Hf2Ti4PdSb in Pm | LAK (remark: doubtful: it includes the strain energy of another functional's geometry) | energy relative to the composition-weighted average of Ti6PdSb and Hf6PdSb in their Pm-3 forms 19.11 meV/atom
Hf4Ti2PdSb in Pm | LAK (remark: doubtful: it includes the strain energy of another functional's geometry) | energy relative to the composition-weighted average of Ti6PdSb and Hf6PdSb in their Pm-3 forms 18.46 meV/atom